Computed values

At the rigid-ion Morse (force field) level, the Cu1 Gd1 O2(11-20) surface (R-3m, rhombohedral) (5.4 Å film) shows a specific surface energy of 0.9 J m⁻². According to EAM (force field), the Al4 Cu1(10-11) surface (R-3m, rhombohedral) (4.9 Å film) has a specific surface energy of 1.1 J m⁻². At the DFT-HSE06 level, the monoclinic AlNbO₄(110) surface (10.7 Å film) shows a specific surface energy of 0.9 J m⁻². According to optB86b-vdW, the Ge2 Ir1 Ni1(110) surface (Pmc2₁, orthorhombic) (9.1 Å film) (remark: doubtful: it includes the strain energy of another functional's geometry) has a specific surface energy of 1.7 J m⁻². At the DFT-PBEsol level, the Ga1 Sb1(001) surface (P4₂/mnm, tetragonal) (4.3 Å film) shows a specific surface energy of 0.4 J m⁻². At the DFT-PBEsol level, the Ba1 Ir4 Si4(001) surface (I4/m, tetragonal) (6.1 Å film) shows a specific surface energy of 1.7 J m⁻². At the PET-OMAD-S (machine-learned potential) level, the Pt3 Rh5(110) surface (P4/mmm, tetragonal) (3.8 Å film) shows a specific surface energy of 2.4 J m⁻². At the DFT-PBEsol level, the N1 Ti2(10-10) surface (P-31m, trigonal) (11.8 Å film) shows a specific surface energy of 2.6 J m⁻². At the SevenNet-0 (machine-learned potential) level, the Al2 Fe3(010) surface (Fdd2, orthorhombic) (12.3 Å film) (remark: doubtful: the cells may differ in a second way, such as a distortion that only some of them made, so their differences needn't come from the stated change) shows a specific surface energy of 2.1 J m⁻². According to DFT-r2SCAN, the As2 Bi2 Hf3 Zr1(11-20) surface (P3m1, trigonal) (5.9 Å film) has a specific surface energy of 1.4 J m⁻². According to DFT-HSE06, the (11-20) surface of YGaGe (P3m1) (10.3 Å film) (remark: doubtful: it includes the strain energy of another functional's geometry) has a specific surface energy of 0.9 J m⁻². At the r²SCAN+SOC level, the Ag2 Cr1 O2(10-10) surface (P-3m1, trigonal) (5.0 Å film) shows a specific surface energy of 1.2 J m⁻². According to DFT-PBEsol, the Ag2 Zr1(100) surface (I4/mmm, tetragonal) (7.0 Å film) has a specific surface energy of 1.8 J m⁻². According to DFT-HSE06, the (11-20) surface of PtCu2Al2 (P3m1) (6.1 Å film) (remark: doubtful: it includes the strain energy of another functional's geometry) has a specific surface energy of 1.4 J m⁻². At the DFT-r2SCAN level, the (100) surface of BaAg2In2 (P4/nmm) (7.2 Å film) (remark: doubtful: the cells may differ in a second way, such as a distortion that only some of them made, so their differences needn't come from the stated change) shows a specific surface energy of 0.7 J m⁻². At the PET-MAD-S 1.6 (machine-learned potential) level, the (001) surface of TaW3Mo8 (Immm) (4.7 Å film) shows a specific surface energy of 3.7 J m⁻².